Calculated properties

Formula & Space group & System & Method & Remark & Ionization potential [eV] \\
\hline
orthorhombic ordered PbS$_{0.75}$Se$_{0.25}$ (0 1 0) & Pmmn & 9.0 Å film & DFT-PBEsol & - & 4.46 \\
Mg2Cd2S3Se & Cm & (010) surface, 6.2 Å film & DFT-HSE06 & - & 6.58 \\
orthorhombic CsLi$_{2}$Sb (1 0 0) & Pmmn & 9.5 Å film & r²SCAN+SOC & - & 3.37 \\
tetragonal Cs$_{2}$AgAuCl$_{2}$Br$_{4}$ (1 0 0) & I4/mmm & 11.3 Å film & DFT-r2SCAN & - & 6.33 \\
rhombohedral AgAsO$_{3}$ (10$\bar{1}$1) & R$\bar{3}$ & 12.4 Å film & DFT-PBEsol & - & 6.41 \\
orthorhombic Cu$_{2}$O$_{3}$ (0 1 0) & Fdd2 & 8.9 Å film & HISS & - & 8.53 \\
monoclinic AsP & P2$_{1}$/m & 2D form, 1 layer & vdW-DF2 & - & 5.81 \\
GaPbIO6 & P312 & (11-20) surface, 5.2 Å film & DFT-HSE06 & - & 7.50 \\
Al5P3AsSb & R3m & (11-20) surface, 8.0 Å film & DFT (LDA) & - & 5.39 \\
Cs2ThCl6 & Fm-3m & (111) surface, 12.3 Å film & DFT-PBEsol & - & 7.10 \\
triclinic ZrS$_{2}$Br$_{2}$ & P$\bar{1}$ & 2D form, 4 layers & rVV10 & - & 6.14 \\
monoclinic ordered Cs$_{0.2}$K$_{0.8}$H (1 0 0) & C2/m & 11.7 Å film & WC & - & 3.48 \\
KLiHgF6 & P312 & (11-20) surface, 5.4 Å film & DFT-HSE06 & - & 8.83 \\
ZnSiSb2 & I-42d & (110) surface, 8.5 Å film & DFT-HSE06 & - & 4.98 \\
monoclinic ordered Ga$_{0.6}$Al$_{0.4}$P$_{0.2}$As$_{0.8}$ (0 1 0) & Cm & 6.0 Å film & WC & - & 5.20 \\
monoclinic ordered WSe$_{0.5}$Te$_{1.5}$ & Cm & 2D form, 3 layers & rVV10 & doubtful & 4.33 \\
trigonal ScCuSe$_{2}$ (11$\bar{2}$0) & P3m1 & 3.9 Å film & DFT-PBEsol & - & 5.23 \\
K2Li2SnTe4 & - & (110) film, about 9 Å thick (on the ordered crystal's own axes), with Se for the outermost Te & DFT-PBEsol & - & 5.48 \\
CsCdAs & - & (100) thin film, about 9 Å thick (on the ordered crystal's own axes) & DFT (LDA) & - & 2.79 \\
monoclinic ordered Rb$_{0.5}$K$_{0.5}$SbS$_{2}$ (1 0 0) & C2 & 11.4 Å film & r²SCAN+D3(BJ) & - & 4.97 \\
tetragonal RbScO$_{2}$ (1 1 0) & I$\bar{4}$2d & 4.2 Å film & HISS & - & 5.62 \\
monoclinic PdTeO$_{3}$ & P2$_{1}$/m & 2D form, 2 layers & rVV10 & - & 4.72 \\
HfTe & - & (11$\bar{2}$0) thin film, about 7 Å thick & rMS-RPBEl & - & 3.55 \\
tetragonal AcOCl (1 0 0) & P4/nmm & 4.2 Å film & optPBE-vdW & - & 6.75 \\